Computed values

formula & case & method & remark & initial-state chemical shift of the Ga 1s binding energy from its mean in the defect-free film [eV] & change in the atom's initial-state Ga 1s binding energy on introducing the defect [eV] \\
\hline
InGaZnO$_{4}$ in the amorphous phase & Ga atom (bonded to 4 O; 3.38 Å from the defect) at interstitial H (charge -1; as a hydroxyl; nearest metals Zn at 2.4 Å, Zn at 2.6 Å, In at 2.8 Å, In at 2.8 Å and In at 2.9 Å) & r²SCAN & not checked against measurements; a learned potential made the glass; it may ionize in a larger cell; metals trap two of the electrons, and in HSE06 such forms are almost never as stable as charge +1; without the cell's charged background, about 0.2 eV higher per unit of positive charge; with the core hole its sign may differ & -0.18 & 0.20 \\